Computed values

Compound & Symmetry & Theory & Calculated smallest direct gap [eV] \\
\hline
ordered PbS$_{0.75}$Se$_{0.25}$ & P4/mmm & HSE06 & 0.783 \\